Computed values

diamond(100)-(2×1) with each dimer atom capped by one H, plus 2.0 nm⁻² adsorbed HCl, reaction HCl(g) → HCl(surface, split or whole), simulation cell with a 1.01 nm² cross-section parallel to the surface | rev-vdW-DF2//r2SCAN+rVV10 (remark: r2SCAN+rVV10 missed its lab check on metals; a rebuilt layer, which a real surface needn't reach) | integral reaction energy at this coverage, averaged from zero coverage 0.38 eV | interval-averaged reaction energy (coverage from 1.0/nm² to the current coverage) -0.26 eV
H-terminated Ge(100)-(2×1), one H per dimer atom, after substituting Cl for 3.1 H per nm², reaction H(surface) + HCl(g) → Cl(surface) + H2(g), simulation cell with a 1.28 nm² cross-section parallel to the surface | RPBE//r2SCAN+rVV10 (remark: r2SCAN+rVV10 missed its lab check on metals) | integral reaction energy at this coverage, averaged from zero coverage -0.53 eV | interval-averaged reaction energy (coverage from 1.6/nm² to the current coverage) -0.48 eV
GaN(0001) (0.75 ML NH$_2$ and 0.25 ML NH$_3$ filling the Ga top sites) + 1.9 HF adsorbed per nm², reaction HF(g) → HF(surface, split or whole), simulation cell with a 1.05 nm² cross-section parallel to the surface | (RPA+rSE)@PBEsol//r2SCAN+rVV10 (remark: not checked against measurements; the polar slab has an unscreened field) | integral reaction energy at this coverage, averaged from zero coverage -1.54 eV
Cl-adsorbed Si(111) (θ = 7.8 Cl/nm², clean starting surface: 2×2 with adatoms and rest atoms), reaction Cl(g) → Cl(surface), simulation cell with a 1.53 nm² cross-section parallel to the surface | RPBE//r2SCAN+rVV10 (remark: r2SCAN+rVV10 missed its lab check on metals; a rebuilt layer, which a real surface needn't reach) | integral reaction energy at this coverage, averaged from zero coverage -3.50 eV
rhodium (100) surface, bare before adsorption, with 13.9 × 10¹⁴ N atoms/cm² adsorbed, reaction NH3(g) → N(surface) + 3/2 H2(g), simulation cell with a 1.15 nm² cross-section parallel to the surface | r2SCAN+rVV10 (remark: this method missed its lab check; a rebuilt layer, which a real surface needn't reach; its electronic state is in doubt; r2SCAN+rVV10's magnetism here may be an artefact) | integral reaction energy at this coverage, averaged from zero coverage 1.03 eV
Br-covered (15.3 per nm²) rearranged C54-TiSi$_2$(001), starting from the bare surface, reaction HBr(g) → Br(surface) + 1/2 H2(g), simulation cell with a 1.57 nm² cross-section parallel to the surface | rev-vdW-DF2//r2SCAN+rVV10 (remark: not checked against measurements; a lower structure may exist; a rebuilt layer, which a real surface needn't reach; r2SCAN+rVV10's magnetism here may be an artefact) | integral reaction energy at this coverage, averaged from zero coverage -1.04 eV
rearranged configuration of the OH-covered amorphous Al$_2$O$_3$ surface after exchange of 3.6 OH groups per nm² for Cl, reaction OH(surface) + HCl(g) → Cl(surface) + H2O(g), simulation cell with a 1.11 nm² cross-section parallel to the surface | rev-vdW-DF2//r2SCAN+rVV10 (remark: not checked against measurements; a rebuilt layer, which a real surface needn't reach; one patch of a glass that a learned potential made) | integral reaction energy at this coverage, averaged from zero coverage -0.09 eV | interval-averaged reaction energy (coverage from 1.8/nm² to the current coverage) -0.10 eV
initially bare tetragonal SrTiO3(001), TiO2-ended, after replacing 7.4 O per nm² by 2 Cl each, reaction O(surface) + 2 HCl(g) → 2 Cl(surface) + H2O(g), 1.21 nm² cell | rev-vdW-DF2//r2SCAN+rVV10 (remark: not checked against measurements; a rebuilt layer, which a real surface needn't reach) | integral reaction energy at this coverage, averaged from zero coverage -1.09 eV | interval-averaged reaction energy (coverage from 5.0/nm² to the current coverage) -0.51 eV